Computed values

RhPt₂Zn₆ intermetallic [C2/m]; r²SCAN; 450 nm reflectance: 51 %; 550 nm reflectance: 59 %; 633 nm reflectance: 63 %; 650 nm reflectance: 64 %
platinum zinc silicide (Pt₈Zn₂Si) [C2/m]; r²SCAN; 450 nm reflectance: 57 %; 550 nm reflectance: 61 %; 633 nm reflectance: 62 %; 650 nm reflectance: 62 %
scandium vanadium carbide (Sc₂VC₂) [C2/c]; r²SCAN; 450 nm reflectance: 41 %; 550 nm reflectance: 36 %; 633 nm reflectance: 33 %; 650 nm reflectance: 33 %
CdPaI2F6 [Cmmm]; r²SCAN+rVV10; 450 nm reflectance: 33 %; 550 nm reflectance: 36 %; 633 nm reflectance: 37 %; 650 nm reflectance: 37 %
Sr₂Au₃ intermetallic [R3̄m]; r²SCAN; 450 nm reflectance: 35 %; 550 nm reflectance: 46 %; 633 nm reflectance: 71 %; 650 nm reflectance: 72 %
Sb₃Te [Cmcm]; r²SCAN+rVV10; 450 nm reflectance: 85 %; 550 nm reflectance: 83 %; 633 nm reflectance: 83 %; 650 nm reflectance: 84 %
Rh₃In₂Ga intermetallic [Cmmm]; r²SCAN; 450 nm reflectance: 47 %; 550 nm reflectance: 47 %; 633 nm reflectance: 50 %; 650 nm reflectance: 50 %
CGeV₃ [Cmcm]; r²SCAN; 450 nm reflectance: 47 %; 550 nm reflectance: 51 %; 633 nm reflectance: 56 %; 650 nm reflectance: 57 %
PtAlSn [F-43m]; r²SCAN; 450 nm reflectance: 39 %; 550 nm reflectance: 26 %; 633 nm reflectance: 48 %; 650 nm reflectance: 54 %
IrPt2Zn5 [I4/mmm]; r²SCAN; 450 nm reflectance: 49 %; 550 nm reflectance: 60 %; 633 nm reflectance: 63 %; 650 nm reflectance: 64 %
magnesium iridium germanide (Mg₄Ir₇Ge₆) [Im3̄m]; r²SCAN; 450 nm reflectance: 47 %; 550 nm reflectance: 47 %; 633 nm reflectance: 44 %; 650 nm reflectance: 44 %
LaYMgGa intermetallic [F4̄3m]; r²SCAN; 450 nm reflectance: 58 %; 550 nm reflectance: 60 %; 633 nm reflectance: 57 %; 650 nm reflectance: 56 %